{"compound": "orthorhombic perovskite O3PbZr", "space_group": "Pbam, #55", "system": "Ag_i defect", "method": "r2SCAN with HSE06 band edges", "remark": "a lower state may be missing; the carriers may be the host's own; such peaks were too low in GaN", "peak emission energy E_em for hole capture at charge -1 (if radiative) [eV]": 2.25}
{"compound": "transition state of the gas-phase ligand exchange W((CH3)3CN)2(N(CH3)2)2 + SiH2Cl2 → W((CH3)3CN)2(N(CH3)2)Cl + SiH2ClN(CH3)2", "system": "singlet reaction channel", "method": "ωB97X-D3(BJ)", "magnitude of the imaginary vibrational frequency [cm-1]": 119, "length of the additional W-Cl bond between the two reactants [Å]": 3.15, "W-Cl MBO (additional reactant–reactant bond)": 0.19, "net Hirshfeld charge on the first reactant moiety [e]": 0.11}
{"compound": "antipolar Pbca phase of Hf0.5Zr0.5O2 with 3.12% of the cations replaced by La, another 3.12% by Gd and 1.56% of the O atoms removed for charge compensation", "system": "unstressed, disorder represented by a single Hf15Zr15LaGdO63 quasirandom cell", "method": "GGA-PBEsol", "remark": "not checked against measurements", "smallest pseudocubic lattice constant [Å]": 5.027, "intermediate pseudo-cubic cell parameter [Å]": 5.095, "longest pseudocubic lattice parameter [Å]": 5.255}
{"compound": "amorphous In-Ga-Zn oxide (In:Ga:Zn = 3:1:2)", "system": "O atom (bonded to 4 In; 3.12 Å from the defect) at an O vacancy holding two H (charge 0; as two H on metals; the missing O was bonded to 4 In; nearest metals In at 2.1 Å, In at 2.2 Å, In at 2.5 Å, In at 2.5 Å and Ga at 3.6 Å)", "method": "r2SCAN meta-GGA", "remark": "not checked against measurements; a learned potential made the glass; with the core hole its sign may differ", "O 1s XPS binding energy shift (initial-state approximation) referenced to the mean of all O sites in the defect-free film [eV]": 0.34, "defect-induced initial-state shift in the O 1s binding energy of the same atom [eV]": -0.06}
{"compound": "antiparallel bilayer of MgBr2 on GaSe midway between AbbA BaC and AbbA CbA stacking", "system": "atomic planes listed from the bottom, A/B/C for anions, layers strained to share one in-plane unit cell", "method": "optB86b-vdW", "remark": "not checked against measurements", "Δφ (electrostatic potential in vacuum, above minus below) [mV]": 107.1}
{"compound": "a single V adatom on monolayer h-BN", "method": "transition-state theory on rev-vdW-DF2", "remark": "the same calculation in r2SCAN+rVV10 missed its lab check on barriers; the prefactor is assumed, and may be tenfold off", "adatom hop rate per path along the easy diffusion direction at 25 °C [s⁻¹]": 2.8e+08, "adatom hop rate per path along the easy diffusion direction at 100 °C [s⁻¹]": 2.6e+09, "adatom hop rate per path along the easy diffusion direction at 250 °C [s⁻¹]": 3.6e+10, "adatom hop rate per path along the easy diffusion direction at 400 °C [s⁻¹]": 1.7e+11}
{"compound": "amorphous In-Ga-Zn oxide (In:Ga:Zn = 2:3:1)", "system": "O atom (neighbours Ga at 1.84 Å (which has 4 O), Ga at 1.89 Å (5 O), Zn at 1.94 Å (4 O)), defect-free, quenched sample 3, 1 eV broadening, energy scale calibrated to ZnO's measured peak", "method": "r2SCAN with a full core hole", "remark": "such values missed their lab check; a learned potential made the glass", "O K-edge onset energy (σ = 0.25 Mb) [eV]": 532.65, "centroid energy of the O K-edge absorption spectrum between 528 and 548 eV [eV]": 538.82, "energy of the 1st of 3 peaks in the oxygen K-edge X-ray absorption spectrum [eV]": 535.4, "energy position of oxygen K-edge XANES peak 2 of 3 [eV]": 540.7, "O K-edge XAS peak energy E_peak (3rd of 3) [eV]": 546.5}
{"compound": "dissociation of adsorbed CH3OH into adsorbed CH2OH and H on Br-precovered Mo(321) (6.3 Br atoms per nm²)", "system": "cell cross-section 1.11 nm^2", "method": "harmonic transition-state theory on r2SCAN+rVV10//rev-vdW-DF2", "remark": "the same calculation in rev-vdW-DF2 missed its lab check on clean surfaces' barriers; the layer rearranges into a higher form than its reference, and a lower one may exist", "log10(k_1/s⁻¹), forward step, T = 200 °C": 2.0, "log10(k_1/s⁻¹), forward step, T = 300 °C": 3.9, "log10(k_1/s⁻¹), forward step, T = 400 °C": 5.2, "log10 of the backward rate constant in site⁻¹ s⁻¹ at 300 °C and unit coverages": 3.6}
{"compound": "C", "space_group": "Fd-3m, #227", "system": "Be_C-Be_C associate, charge -2, atom: Be with 3 C at 1.60 Å and 1 Be at 2.00 Å, part of the defect", "method": "r2SCAN ΔSCF", "remark": "such values missed their lab check, which had only other elements; one k-point can split like atoms by about 0.3 eV; functionals differ on Be's initial-state shifts", "initial-state Be 1s binding-energy shift with respect to the Be_C defect with charge -2 [eV]": 2.14, "Be 1s XPS shift due to final-state effects (referenced to beryllium substituting for carbon in the -2 charge state) [eV]": 0.00}
{"compound": "atomic Pt adsorbed on Si-terminated PtSi(011) (axes b < a < c) precovered with 15.8 Si per nm²", "system": "1.58 nm² cell", "method": "RPBE//rev-vdW-DF2", "remark": "the same calculation in rev-vdW-DF2 missed its lab check on clean surfaces; the surface itself rearranges; the search may have missed a lower arrangement of the layer", "formation energy relative to the Pt bulk phase [eV]": -1.09, "shift in adsorption energy vs. the clean surface (positive if weaker) [eV]": -1.51}
{"compound": "rhombohedral LiNbO3", "space_group": "R3c, #161", "system": "Mn_Nb defect", "method": "DD-RSH-CAM", "remark": "this method missed its lab check on levels", "ZPL (e⁻ capture at q = -1) [eV]": 3.57, "structural relaxation energy after a defect of charge -1 captures an electron [eV]": 1.71, "average phonon energy ⟨ħω⟩ for electron trapping at a defect of charge -1 [meV]": 87, "Huang–Rhys factor (lower bound) for electron capture in the -1 charge state": 19.7, "classical barrier height E_b for radiationless electron capture at defect charge -1 [eV]": 0.51, "free-to-bound emission peak (radiative electron capture, initial q = -1) [eV]": 1.86}
{"compound": "SiO2 on fully strained Si0.5Ge0.5(001) (a_∥ = a_Si)", "system": "Si dangling bond (backed by two Si and one Ge, a centre of the Pb family) near the interface, 0.9 Å into the Si0.5Ge0.5 from interface 1, total charge 0, reaction: Si-H + H2O → Si-OH + H2", "method": "r2SCAN+rVV10 + transition-state theory with a kT/h prefactor", "remark": "one path at one site in one model; the reactants have a lower arrangement; not checked against measurements", "log₁₀ of the forward reaction rate (s⁻¹) including zero-point energy at 125 °C": -2.5, "log₁₀ of the forward reaction rate (s⁻¹) including zero-point energy at 400 °C": 4.0}
{"compound": "one adsorbed Co atom on the bare (10-10) surface of AlN", "system": "before reaction with the surface", "method": "HSE06+D3(BJ)//r2SCAN+rVV10", "remark": "the same calculation in r2SCAN+rVV10 missed its lab check", "adsorption energy relative to the isolated gas-phase atom (positive = exothermic) [eV]": 2.34}
{"compound": "ordered Hf0.5Zr0.5O2", "space_group": "Pc, #7", "system": "Sr_Hf-H_i associate, alloy with ordered site occupancies, energetically preferred defect structure taken separately for each charge", "method": "HSE06 hybrid DFT", "remark": "not checked against measurements", "change in charged-state formation energy at E_F = VBM, q = -3, hydrostatic ΔV/V = -1.5% [meV]": 357, "change in charged-state formation energy at E_F = VBM, q = -3, hydrostatic ΔV/V = +1.5% [meV]": -334, "formation enthalpy change of the defect in charge state -3 with -2% equibiaxial strain in the (001) plane, Fermi energy at the valence-band edge [meV]": 378, "formation enthalpy change of the defect in charge state -3 with +2% equibiaxial strain in the (001) plane, Fermi energy at the valence-band edge [meV]": -384, "change in defect formation energy at -1% strain under uniaxial stress along [100], charge state -3, Fermi level at the VBM [meV]": 7, "change in defect formation energy at +1% strain under uniaxial stress along [100], charge state -3, Fermi level at the VBM [meV]": -14}
{"compound": "4H-CSi", "system": "As_Si-Sc_Si associate, ground-state configuration in each charge state", "method": "HSE06 hybrid DFT", "remark": "not checked against measurements", "(+1/0) charge transition level above the VBM at -1.5% hydrostatic volume change [eV]": 0.255, "(+1/0) charge transition level above the VBM at +1.5% hydrostatic volume change [eV]": 0.227, "thermodynamic transition level ε(+1/0) relative to the valence band maximum under -2% biaxial strain in the (001) plane [eV]": 0.198, "thermodynamic transition level ε(+1/0) relative to the valence band maximum under +2% biaxial strain in the (001) plane [eV]": 0.112, "CTL (+1/0) from the valence band edge at -1% strain, [100] uniaxial loading, most favourable orientation [eV]": 0.186, "CTL (+1/0) from the valence band edge at +1% strain, [100] uniaxial loading, most favourable orientation [eV]": 0.201}
{"compound": "In-Ga-Zn oxide (amorphous, 5:1:3 metal atomic ratio)", "system": "O atom (bonded to 4 In and 1 Zn at 2.14 to 2.51 Å), non-defective cell, melt-quench realization 6", "method": "HSE06 on r2SCAN geometries", "remark": "such values missed their lab check; a learned potential made the glass", "¹⁷O NMR quadrupolar coupling parameter C_Q [MHz]": 3.32}